DFT results

PZT 20/80 (Pb5ZrTi4O15) in Cmm2, orthorhombic / DFT-r2SCAN / magnetic moment: 0.00 μB/atom
Ca6Bi3O in Cc, monoclinic / r2SCAN+rVV10 (remark: the magnetic order is undecided) / magnetic moment: 0.09 μB/atom
BaAg3Al5 in Cmcm, orthorhombic / DFT-r2SCAN / magnetic moment: 0.00 μB/atom
CaHfPt2 in Fm-3m / DFT-r2SCAN / magnetic moment: 0.00 μB/atom
YbSe2 in P4/nmm / DFT-r2SCAN / magnetic moment: 0.21 μB/atom
SrAs in P-62m / r2SCAN+rVV10 / magnetic moment: 0.00 μB/atom
Cs2I3O8(IO3) in P63 / DFT-HSE06 / magnetic moment: 0.00 μB/atom
ScGaO3 in C2/m, monoclinic / DFT-HSE06 / magnetic moment: 0.00 μB/atom